crystal & symmetry & system & method & remark & result \\
\hline
triclinic GeSi$_9$C$_2$ & P1 & neutral V$_\text{Si}$ (site 9 of 9), 24-atom cell & r2SCAN & - & D(E) averaged from about 0.4 eV below to about 0.4 eV above E$_F$ 0.203 states/eV per atom \\
tetragonal MoGeSi & I4mm & neutral Ge$_\text{Mo}$, 27-atom cell & PBEsol & - & D(E) averaged from about 0.4 eV below to about 0.4 eV above E$_F$ 0.283 states/eV per atom \\
half-Heusler CoNbSb & - & As$_\text{Sb}$, 1 in 8 & PBEsol & - & D(E) averaged from about 0.4 eV below to about 0.4 eV above E$_F$ 1.006 states/eV per atom; spin polarisation near the Fermi level 1.10 %; total spin moment m$_s$ of the cell 0.582 μ_B; largest on-site spin moment 0.174 μ_B \\
orthorhombic InMg$_{10}$As & Amm2 & Cd$_\text{Mg}$ (site 6 of 7), 5% Cd & PBEsol & - & D(E) averaged from about 0.4 eV below to about 0.4 eV above E$_F$ 0.391 states/eV per atom \\
monoclinic Ag$_2$As$_2$S$_3$Te$_2$Se & Cm & - & PBE+rVV10L & - & D(E) averaged from about 0.4 eV below to about 0.4 eV above E$_F$ 0.315 states/eV per atom \\
pyrite-type RuTe$_2$ & - & - & r2SCAN & - & D(E) averaged from about 0.4 eV below to about 0.4 eV above E$_F$ 0.395 states/eV per atom \\
hexagonal WN (10-10) surface & P6$_3$mc & 5.1 Å film & PBE & doubtful & D(E) averaged from about 0.4 eV below to about 0.4 eV above E$_F$ 0.798 states/eV per atom \\
trigonal MoSiC$_2$ & P3m1 & Ga$_\text{Si}$ (site 3 of 3), 1 in 12 & PBEsol & - & D(E) averaged from about 0.4 eV below to about 0.4 eV above E$_F$ 0.387 states/eV per atom \\